DFT results

r²SCAN run on cubic K2Ca2(SO4)3 finished: nearest neighbours (S–O) = 1.48 Å, nearest neighbours (Ca–O) = 2.29 Å, nearest neighbours (K–O) = 2.81 Å
r²SCAN run on Sr2Cu4AgGe3 (space group P-4m2, tetragonal) finished: nearest neighbours (Cu–Ge) = 2.44 Å, nearest neighbours (Cu–Ag) = 2.54 Å, nearest neighbours (Sr–Cu) = 3.27 Å
r²SCAN run on Mg5RhCu (space group Cmcm, orthorhombic) finished: nearest neighbours (Mg–Cu) = 2.66 Å, nearest neighbours (Mg–Rh) = 2.67 Å
r²SCAN run on Ce5Ho3N8 (space group R-3m, rhombohedral) finished: nearest neighbours (Ho–N) = 2.46 Å, nearest neighbours (Ce–N) = 2.49 Å
r²SCAN run on Rb2SnW3O12 (space group C2, monoclinic) finished: nearest neighbours (W–O) = 1.79 Å, nearest neighbours (Sn–O) = 2.04 Å, nearest neighbours (Rb–O) = 2.89 Å
r²SCAN run on CuScSnTeSe2 (space group Cmcm, orthorhombic) finished: nearest neighbours (Cu–Se) = 2.42 Å, nearest neighbours (Cu–Te) = 2.62 Å, nearest neighbours (Sc–Se) = 2.75 Å, nearest neighbours (Sn–Se) = 3.04 Å
r²SCAN+rVV10 run on Ba3AlBi3 (space group Cmce, orthorhombic) finished: nearest neighbours (Al–Bi) = 2.80 Å, nearest neighbours (Ba–Al) = 3.45 Å, nearest neighbours (Ba–Bi) = 3.55 Å
r²SCAN run on Sc2Mo4Cu3C3 (space group C2/c, monoclinic) finished: nearest neighbours (Mo–C) = 2.04 Å, nearest neighbours (Sc–C) = 2.34 Å, nearest neighbours (Cu–Cu) = 2.64 Å